r²SCAN run on interstitial H in amorphous In-Sn oxide (In:Sn = 9:1), charge -1, with H bonded to In at 1.87 Å, In at 2.30 Å, and 2.48 Å from the nearest O (remark: a learned potential made the glass; this method's wavenumbers just missed their lab check) finished: highest harmonic vibrational frequency of H = 1304 cm⁻¹, Bader charge of the hydrogen atom = -0.46 e
optB88-vdW//rev-vdW-DF2 run on BH2(ads) on F-precovered Rh(111) with an F areal density of 11.9 × 10^14 cm⁻², in-plane cell area 1.01 nm² (remark: the same calculation in rev-vdW-DF2 missed its lab check on clean surfaces) finished: formation energy w.r.t. BH3(g) + H2(g) = -0.89 eV, ΔE_ads relative to the clean surface (positive = weaker adsorption) = 1.22 eV